Computed values

compound & symmetry & system & method & remark & result \\
\hline
tetragonal CuNiO2 & I4122 & (100) biaxial strain, ε = +1% & HISS & - & near-Fermi-level density of states (DOS, window half-width ≈ 0.2 eV) 0.350 states/eV per atom; energy relative to the unstrained structure 1.106 meV per atom; direction-averaged in-plane stress σip (positive for tension) 2.103 GPa \\
orthorhombic CoPt2Cu2Al & Fmm2 & at a pressure of 6 GPa & r2SCAN & doubtful: the cells may be in different spin or electronic states, so their differences needn't come from the stated change & near-Fermi-level density of states (DOS, window half-width ≈ 0.2 eV) 0.611 states/eV per atom; degree of spin polarisation around EF -13.96 %; maximum atom-resolved spin moment 1.806 μB \\
trigonal Pb7Bi2 & P-31m & (0001) biaxial strain, ε = -0.8% & optB88-vdW & doubtful: the k-mesh, or the interpolation on it, may be too coarse & near-Fermi-level density of states (DOS, window half-width ≈ 0.2 eV) 0.629 states/eV per atom \\
Ti4CrPt3 & P4/mmm & - & PBEsol & - & near-Fermi-level density of states (DOS, window half-width ≈ 0.2 eV) 1.039 states/eV per atom \\
tetragonal CdSc2Zr & P4/mmm & (001) biaxial strain, ε = +0.75% & N12 & - & near-Fermi-level density of states (DOS, window half-width ≈ 0.2 eV) 1.100 states/eV per atom; Fermi velocity averaged over the Fermi surface 2.153 10⁵ m/s; energy relative to the unstrained structure 0.340 meV per atom; direction-averaged in-plane stress σip (positive for tension) 0.544 GPa \\
Ca2WInO6 & Fm-3m & - & LDA & doubtful: the average over energy may be far from the value at the Fermi level itself, and can even change the other way & near-Fermi-level density of states (DOS, window half-width ≈ 0.2 eV) 0.707 states/eV per atom \\
RuPd2NiSi4 & Pm & - & HSE06 & - & near-Fermi-level density of states (DOS, window half-width ≈ 0.2 eV) 0.144 states/eV per atom \\
tetragonal W8Re & I4/mmm & cell parameters taken from Nb8Re & HSE06 & - & near-Fermi-level density of states (DOS, window half-width ≈ 0.2 eV) 0.461 states/eV per atom \\
hexagonal YRu2Cd3 & P6/mmm & at a pressure of 20 GPa & SG4 & - & near-Fermi-level density of states (DOS, window half-width ≈ 0.2 eV) 0.834 states/eV per atom \\
orthorhombic HfTiLiCuSn4 & Pmm2 & - & r2SCAN & - & near-Fermi-level density of states (DOS, window half-width ≈ 0.2 eV) 0.520 states/eV per atom \\
TiMoCo6 & P-6m2 & at 8 GPa & PBEsol & - & near-Fermi-level density of states (DOS, window half-width ≈ 0.2 eV) 0.890 states/eV per atom \\
TiRh & P4/mmm & - & r2SCAN & doubtful: the average over energy may be far from the value at the Fermi level itself, and can even change the other way & near-Fermi-level density of states (DOS, window half-width ≈ 0.2 eV) 1.173 states/eV per atom \\
tetragonal Au6NiBi & P4/mmm & cell parameters taken from Pd6NiBi & OFR2 & - & near-Fermi-level density of states (DOS, window half-width ≈ 0.2 eV) 0.354 states/eV per atom \\
tetragonal Co4AgAl5 & P4/mmm & - & LDA & doubtful & near-Fermi-level density of states (DOS, window half-width ≈ 0.2 eV) 0.506 states/eV per atom \\
orthorhombic CsNaMgPb & Ama2 & uniaxially strained by -0.75% along [001] & HSE06 & doubtful: the average over energy may be far from the value at the Fermi level itself, and can even change the other way & near-Fermi-level density of states (DOS, window half-width ≈ 0.2 eV) 0.194 states/eV per atom \\
tetragonal PtAgIr6 & P4/mmm & - & r²SCAN+SOC & - & near-Fermi-level density of states (DOS, window half-width ≈ 0.2 eV) 1.346 states/eV per atom \\
orthorhombic Rh5Sn3 & Cmmm & (001) biaxial strain, ε∥ = -3.6%, ε⊥ = 0 & r2SCAN & - & near-Fermi-level density of states (DOS, window half-width ≈ 0.2 eV) 0.537 states/eV per atom; direction-averaged in-plane stress σip (positive for tension) -19.04 GPa \\
rhombohedral Mg4RhCd2Ag & R-3m & - & PBEsol & - & near-Fermi-level density of states (DOS, window half-width ≈ 0.2 eV) 0.342 states/eV per atom \\
IrCo2Cu2Al & Imm2 & at 6 GPa & v2-sregTM & - & near-Fermi-level density of states (DOS, window half-width ≈ 0.2 eV) 0.782 states/eV per atom; degree of spin polarisation around EF -33.83 %; maximum atom-resolved spin moment 1.458 μB \\
tetragonal TiW7 & P4/mmm & - & PBEsol & - & near-Fermi-level density of states (DOS, window half-width ≈ 0.2 eV) 0.386 states/eV per atom \\
Hf2NbMo3 & R-3m & +2% biaxial strain in the (0001) plane & r2SCAN & - & near-Fermi-level density of states (DOS, window half-width ≈ 0.2 eV) 0.569 states/eV per atom; energy relative to the unstrained structure 13.92 meV per atom; direction-averaged in-plane stress σip (positive for tension) 5.910 GPa \\
orthorhombic Tl2AgSb & Amm2 & at a pressure of 0.5 GPa & r2SCAN & - & near-Fermi-level density of states (DOS, window half-width ≈ 0.2 eV) 0.306 states/eV per atom; Fermi velocity averaged over the Fermi surface 8.118 10⁵ m/s \\
tetragonal Ca5Au4Ga & P4/mmm & cell parameters taken from Ca5Au4Mg & HSE06 & doubtful & near-Fermi-level density of states (DOS, window half-width ≈ 0.2 eV) 0.485 states/eV per atom \\
BaSrCo2O6 & P-6m2 & - & AM05 & - & near-Fermi-level density of states (DOS, window half-width ≈ 0.2 eV) 0.474 states/eV per atom; degree of spin polarisation around EF -96.06 %; maximum atom-resolved spin moment 0.791 μB \\